First-principles data

Crystal  Symmetry  Case  Method  Remark  Result
GaInZnO<sub>4</sub>  R3m  Re at the Zn position (Re<sub>Zn</sub>)  DFT (r2SCAN)  the spin is unsure  number of unpaired electrons in the +5 charge state 0.0; number of unpaired electrons in the +4 charge state 1; number of unpaired electrons in the +3 charge state 2; number of unpaired electrons in the +2 charge state 1; Re site-projected magnetic moment inside the PAW augmentation sphere, defect charge +4 0.73 μB; Re site-projected magnetic moment inside the PAW augmentation sphere, defect charge +3 1.54 μB
monoclinic ZrO<sub>2</sub>  P2<sub>1</sub>/c  Si at the Zr position (Si<sub>Zr</sub>)  DFT (r2SCAN)  -  number of unpaired electrons in the 0 charge state 0.0; number of unpaired electrons in the -1 charge state 1; number of unpaired electrons in the -2 charge state 0.0; Si site-projected magnetic moment inside the PAW augmentation sphere, defect charge -1 0.35 μB
cubic Y<sub>2</sub>O<sub>3</sub>  -  N interstitial (N<sub>i</sub>)  DFT (r2SCAN)  the spin is unsure; a lower state may be missing; the guest may have taken a host atom's site  number of unpaired electrons in the -3 charge state 0.0
wurtzite ZnO  P6<sub>3</sub>mc  Mn at the Zn position (Mn<sub>Zn</sub>)  DFT (r2SCAN)  -  number of unpaired electrons in the +3 charge state 2; number of unpaired electrons in the +2 charge state 3; number of unpaired electrons in the +1 charge state 4; number of unpaired electrons in the 0 charge state 5; Mn site-projected magnetic moment inside the PAW augmentation sphere, defect charge +3 1.89 μB; Mn site-projected magnetic moment inside the PAW augmentation sphere, defect charge +2 2.84 μB
Si2ON2  Cmc21  Fe on Si's site  DFT (r2SCAN)  -  number of unpaired electrons in the 0 charge state 4; number of unpaired electrons in the -1 charge state 5; number of unpaired electrons in the -2 charge state 4; Fe site-projected magnetic moment inside the PAW augmentation sphere, defect charge 0 3.27 μB; Fe site-projected magnetic moment inside the PAW augmentation sphere, defect charge -1 3.95 μB; Fe site-projected magnetic moment inside the PAW augmentation sphere, defect charge -2 3.46 μB
polar orthorhombic HfO<sub>2</sub>  Pca2<sub>1</sub>  Ti interstitial (Ti<sub>i</sub>)  DFT (r2SCAN)  the spin is unsure; a lower state may be missing  number of unpaired electrons in the +4 charge state 0.0; number of unpaired electrons in the +3 charge state 1; number of unpaired electrons in the +2 charge state 2; number of unpaired electrons in the +1 charge state 1; number of unpaired electrons in the 0 charge state 0.0; number of unpaired electrons in the -2 charge state 0.0
alpha-Al<sub>2</sub>O<sub>3</sub>  -  Ar interstitial (Ar<sub>i</sub>)  DFT (r2SCAN)  the spin is unsure; a lower state may be missing  number of unpaired electrons in the +3 charge state 1; number of unpaired electrons in the 0 charge state 0.0; number of unpaired electrons in the -2 charge state 0.0; Ar site-projected magnetic moment inside the PAW augmentation sphere, defect charge +3 0.01 μB
TiZrPb<sub>2</sub>O<sub>6</sub>  R3m  H at the O position (H<sub>O</sub>), 9b site, 1 Ti and 1 Zr neighbors at an average distance of 2.05 Å  DFT (r2SCAN)  -  number of unpaired electrons in the +1 charge state 0.0; number of unpaired electrons in the 0 charge state 1; number of unpaired electrons in the -1 charge state 0.0
rhombohedral TiBaO<sub>3</sub>  -  Cl interstitial (Cl<sub>i</sub>)  DFT (r2SCAN)  a lower state may be missing; the spin is unsure  number of unpaired electrons in the +4 charge state 1; number of unpaired electrons in the +3 charge state 0.0
3C-SiC  -  Ru at the C position (Ru<sub>C</sub>)  DFT (r2SCAN)  the spin is unsure  number of unpaired electrons in the +2 charge state 2; number of unpaired electrons in the 0 charge state 0.0; Ru site-projected magnetic moment inside the PAW augmentation sphere, defect charge +2 1.31 μB
Al<sub>3</sub>YN<sub>4</sub>  Cm  P at the Al position (P<sub>Al</sub>), alloy with ordered site occupancy, 2a crystallographic site with 4 adjacent nitrogen atoms, 1.96 Å away on average  DFT (r2SCAN)  -  number of unpaired electrons in the +2 charge state 0.0; number of unpaired electrons in the 0 charge state 0.0; number of unpaired electrons in the -2 charge state 0.0; number of unpaired electrons in the -3 charge state 1; P site-projected magnetic moment inside the PAW augmentation sphere, defect charge -3 0.28 μB
tetragonal TiPbO<sub>3</sub>  -  Cl at the O position (Cl<sub>O</sub>), Wyckoff 1b site, 1-fold coordinated by Ti, mean neighbour distance 1.76 Å  DFT (r2SCAN)  -  number of unpaired electrons in the +1 charge state 0.0; number of unpaired electrons in the 0 charge state 1
rhombohedral YOF  -  B at the F position (B<sub>F</sub>)  DFT (r2SCAN)  the spin is unsure  number of unpaired electrons in the +4 charge state 0.0; number of unpaired electrons in the +2 charge state 0.0; number of unpaired electrons in the +1 charge state 1; number of unpaired electrons in the 0 charge state 2; number of unpaired electrons in the -2 charge state 2; number of unpaired electrons in the -3 charge state 1
Si<sub>2</sub>CN<sub>4</sub>  Aea2  F interstitial (F<sub>i</sub>)  DFT (r2SCAN)  the spin is unsure; a lower state may be missing; the guest may have taken a host atom's site  number of unpaired electrons in the 0 charge state 1; F site-projected magnetic moment inside the PAW augmentation sphere, defect charge 0 0.00 μB
rutile SnO<sub>2</sub>  P4<sub>2</sub>/mnm  Pd interstitial (Pd<sub>i</sub>)  DFT (r2SCAN)  the spin is unsure; a lower state may be missing  number of unpaired electrons in the +4 charge state 0.0; number of unpaired electrons in the +3 charge state 1; number of unpaired electrons in the +2 charge state 0.0; number of unpaired electrons in the +1 charge state 1; Pd site-projected magnetic moment inside the PAW augmentation sphere, defect charge +3 0.57 μB; Pd site-projected magnetic moment inside the PAW augmentation sphere, defect charge +1 0.62 μB
hexagonal BN  -  H at the N position (H<sub>N</sub>)  r2SCAN+rVV10  -  number of unpaired electrons in the +2 charge state 0.0; number of unpaired electrons in the 0 charge state 0.0; number of unpaired electrons in the -1 charge state 1; H site-projected magnetic moment inside the PAW augmentation sphere, defect charge -1 0.01 μB